Calculations on Hf on Al's site next to Zn on Al's site in wurtzite AlN (P63mc) (charge -1, spin 1/2, about Cs symmetry, nucleus: N with 3 Al at 1.87 to 1.89 Å and 1 Hf at 2.13 Å, 2.13 Å from the atom with the most spin) with DFT-HSE06 (remark: rough, as it's sensitive to the k-mesh) yield an isotropic part of the nitrogen-14 hyperfine tensor of 5.81 MHz and an axial part b of the ¹⁴N hyperfine interaction (A∥ = a_iso + 2b) of 1.30 MHz.

Calculations on an In_Ga-Vac_Ga pair in wurtzite GaN (P6_3mc, #186) (charge -1, spin 1, about Cs symmetry, nucleus: N with 2 Ga at 1.85 Å and 1 In at 2.04 Å, 3.3 Å from the atom with the most spin) with DFT-HSE06 yield an isotropic part of the nitrogen-14 hyperfine tensor of 7.92 MHz, an axial part b of the ¹⁴N hyperfine interaction (A∥ = a_iso + 2b) of 2.46 MHz, a quadrupolar coupling constant C_Q for nitrogen-14 of -1.34 MHz, an EFG asymmetry (V_xx − V_yy)/V_zz of 0.12, a Voronoi atomic spin population ρ of 0.104 electrons and a local s-channel spin population (PAW-sphere projection) of 0.007 electrons.